HfZr2C3 (hafnium zirconium carbide) (Immm, orthorhombic) by r2SCAN -> calculated density 8.53 g/cm^3, energy above the convex hull of competing phases 4 meV atom⁻¹, cohesion energy 7.79 eV per atom, total DOS at the Fermi energy 0.13 per eV per atom
Th2Rh2Hg (P4/mbm) by rev-vdW-DF2 -> magnetization M 0.0 μB/atom
sodium indate (R-3m, rhombohedral) by derived from AMSET without the carriers' screening of phonons (r2SCAN's bands fitted to HSE06's, with spin-orbit coupling), and from the phonons' Boltzmann equation (r2SCAN) -> ZT_max (p-type, T = 600 K, κph scaled from 300 K) 0.090
fergusonite LuNbO4 (C2/c) by HSE06 -> theoretical electronic band gap 5.2 eV